Compound & Symmetry & Case & lab value & Theory & Remark & γ_surf [J m⁻²] \\
\hline
MgHgTe2 & R-3m & (01-15) surface & - & r2SCAN+rVV10 & perhaps lowered by a distortion & 0.3 \\
cubic V & #229 & (110) slab & V (bcc, Im-3m): mean surface energy = 2.5 J/m² & r2SCAN & - & 2.6 \\
hexagonal LiBaP & #187 & (101̄1) slab & - & r2SCAN & may be polar & 0.8 \\
monoclinic AgAuO₂ & #14 & (111) slab & - & r2SCAN & - & 1.0 \\
cubic Ag2O & Pn-3m & (221) surface & - & r2SCAN & - & 0.7 \\
cubic Mo₃Sb & #223 & (110) slab & - & PBEsol & - & 2.1 \\
tetragonal V₅Mn₂Ru & #123 & (312) slab & - & r2SCAN & - & 2.9 \\
triclinic Ni₁₁OsP₄ & #1 & (100) slab, no spin & - & r2SCAN & - & 1.5 \\
Mg10Ni3O16 & C2/m & (010) surface, no spin & - & r2SCAN & - & 1.3 \\
LiAlC & F-43m & (331) surface & - & r2SCAN+rVV10 & may be polar & 1.9 \\
hexagonal HfBe₂ & #191 & (0001) slab & - & r2SCAN+rVV10 & - & 2.7 \\
monoclinic ZnTiO₃ & #12 & (103) slab & - & r2SCAN & may be polar & 0.8 \\
orthorhombic La₃GaSe₆ & #36 & (221) slab & - & r2SCAN+rVV10 & - & 0.6 \\
trigonal Mg₂Ti₂C & #164 & (0001) slab & - & r2SCAN & - & 1.0 \\
triclinic Ti₃B₂₇O₉N₂₅ & #1 & (0001) slab & - & r2SCAN & - & 0.1 \\
hexagonal YCo₃GeB & #191 & (202̄1) slab & - & r2SCAN & - & 2.1 \\
trigonal Be₃TeSe₂ & #156 & (011̄3) slab & - & r2SCAN+rVV10 & - & 0.7 \\
cubic LaRuGe₃ & #223 & (100) slab & - & r2SCAN & - & 1.1 \\
tetragonal MnFeCo₂ & #123 & (001) slab & - & r2SCAN & - & 2.4 \\
tetragonal Sc₄Zr₂Cu₈Be₁₂Zn₃ & #139 & (001) slab & - & LDA & - & 2.0 \\
hexagonal Na₂Nb₆C₃O₆ & #193 & (0001) slab & - & r2SCAN & - & 0.6 \\
monoclinic Cs₄KTiWO₃F₉ & #6 & (101̄) slab & - & r2SCAN & - & 0.2 \\
hexagonal BaPd₅ & #191 & (112̄0) slab & - & r2SCAN & - & 1.3 \\
BaScS2 & R-3m & (10-17) surface & - & r2SCAN & - & 0.7 \\
Cu5CdV2O12 & Pn-3 & (100) surface & - & r2SCAN & - & 0.9 \\
rhombohedral MgSc₇In₂₃TcS₄₈ & #146 & (0001) slab & - & r2SCAN & - & 0.3 \\
tetragonal RhHg₂ & #123 & (101) slab & - & r2SCAN+rVV10 & - & 1.3 \\
monoclinic Ca₂MnSnO₆ & #14 & (001) slab & - & r2SCAN+U & - & 1.4 \\
Na3Hf3W8N16 & P-3m1 & (0001) surface & - & r2SCAN+rVV10 & - & 1.1 \\
monoclinic Bi₂TiO₅ & #8 & (001) slab & - & r2SCAN & - & 0.9 \\
tetragonal AgCd₂GaTe₄ & #121 & (110) slab & - & r2SCAN+rVV10 & - & 0.4 \\
Mn5SiB2 & I4/mcm & (213) surface & - & r2SCAN & - & 2.3 \\